Calculated properties

Formula & Functional & Transition-state C–Si bond length for the bond being broken [angstrom] & Magnitude of the imaginary vibrational wavenumber at the saddle point, slab kept rigid [1/cm] & net adsorbate charge at the transition state from Bader analysis [e] & Zero-point energy contribution to the forward activation barrier [eV] \\
\hline
dissociation of adsorbed SiClCH3 into adsorbed CH3 and SiCl on Ni/Si-terminated NiSi(010) (lattice parameters b < a < c) & rev-vdW-DF2 & 2.09 & 102 & -0.16 & -0.04 \\